First-principles data

* ZnO:Mo (P63mc, [Mo] = 2.6×10²¹ cm⁻³, 6.25% of Zn sites), periodic neutral doping, host r2SCAN lattice, single mirror plane at the site, without spin-orbit coupling: DFT (r2SCAN) (remark: not checked against measurements; another form is close in energy, and other methods may prefer it) share of the conduction band edge on Mo 13 %, spin splitting of the conduction band edge (minority minus majority) 0.166 eV
* one titanium atom adsorbed on the bare (0001) face of β-phase Si₃N₄, including reactive configurations with the surface: rev-vdW-DF2 (remark: the same calculation in r2SCAN+rVV10 missed its lab check; it reacts with the surface, and a lower structure may well be missing; the surface is metastable, as it has a lower form) binding energy against the free atom (positive if bound) 7.78 eV
* α-cristobalite SiO₂(101) surface with a single-silanol density of 4.9 nm⁻², reaction O-WF5* + H2 → O-WHF4* + HF (co-reactant's ligand exchange; following O-H* + WF6 → O-WF5* + HF; the grafted W is bonded to one O of the surface), 1.63 nm² surface cell: HSE06-D3(BJ)//r²SCAN+rVV10 (remark: r2SCAN+rVV10 missed its lab check on barriers) activation barrier (from the adsorbed state) 1.72 eV, transition-state energy (relative to the separated reactants) 1.63 eV, reverse barrier (from the adsorbed products) 0.72 eV, overall barrier (largest rise from any state to a later one, desorption included) 1.72 eV
* In-Zn-O in the amorphous phase (In:Zn at. ratio 5:1), O atom (neighbours In at 2.10 Å (which has 5 O), In at 2.12 Å (5 O), In at 2.18 Å (6 O), In at 2.54 Å (6 O)), pristine, quenched model 4, 1 eV broadening, energies calibrated against the measured ZnO peak: r²SCAN with a full core hole (remark: such values missed their lab check; a learned potential made the glass) onset of the O K-edge absorption (where the cross-section reaches 0.25 Mb) 531.39 eV, centroid of the O K-edge absorption (over 528 to 548 eV) 538.26 eV, peak energy of the O K-edge absorption (1st of 3 peaks) 533.3 eV, peak energy of the O K-edge absorption (2nd of 3 peaks) 537.2 eV, peak energy of the O K-edge absorption (3rd of 3 peaks) 538.9 eV